Computed values

At the r²SCAN+rVV10 level, monoclinic Li$_2$NpSbTe$_4$ [P2/m, monoclinic] shows an effective electron mass in the b direction of 0.18 mₑ, a m$_e$* at 4° from c of 0.38 mₑ and an effective mass of conduction electrons along a direction inclined 4° to the reciprocal lattice vector a* of 0.60 mₑ.
According to r²SCAN+rVV10, monoclinic F$_3$InSn [Cm, monoclinic] has an electron effective mass along [10−1] of 0.61 mₑ, an effective electron mass in the b direction of 0.66 mₑ and a m$_e$* at 22° from the ab-plane normal of 0.93 mₑ.
At the r²SCAN+rVV10 level, trigonal Bi$_2$CsK$_2$Rb$_3$ [P3m1, trigonal] shows an electron eff. mass (ab plane) of 0.15 mₑ and a m$_e$* along c of 0.12 mₑ.
According to r²SCAN+rVV10, triclinic CCl$_8$Si$_3$ [P-1, triclinic] has an electron effective mass along an axis tilted 17 degrees from [101] of 1.1 mₑ, a m$_e$* at 20° from c of 1.3 mₑ and a conduction-band effective mass 7° off the ac-plane normal of 16 mₑ.
At the r²SCAN+rVV10 level, triclinic C$_{20}$H$_{24}$N$_4$O$_8$ [P-1, triclinic] shows an effective electron mass in the a direction of 4.8 mₑ.
According to r²SCAN+rVV10, tetragonal In$_2$Te$_8$Zn$_5$ [I-4m2, tetragonal] has an electron eff. mass (ab plane) of 0.18 mₑ and a m$_e$* along c of 0.19 mₑ.
At the r²SCAN+rVV10 level, trigonal Po$_2$Th [P-3m1, trigonal] shows an electron eff. mass (ab plane) of 0.68 mₑ and a m$_e$* along c of 15 mₑ.
At the DFT-r2SCAN level, AgGeF5 [C2/c] shows an electron effective mass along [101] of 0.52 mₑ and a m$_e$* perpendicular to that axis of 0.54 mₑ.